Computed values

Crystal; Space group; System; Theory; Result; measured
CoHf3Hg2Y3; Amm2; -; PBEsol; volume 23 Å3/atom; -
Mo4N6WZr; P3m1; +2.4% [1-100] uniaxial strain; r2SCAN; "electronic DOS in a window of about ±0.4 eV centered on the Fermi energy 0.416 states/eV per atom; energy relative to the unstrained structure 8.082 meV per atom; uniaxial stress σ (positive in tension) 10.55 GPa"; -
Si; C2/m; -; PET-OMat-S (machine-learned potential); elastic Debye temperature θD 578.2 K; Si (diamond, Fd-3m): Debye temperature = 645 K (300 K)
MgCd3O4; P3m1; -; BLYP; volume 16 Å3/atom; -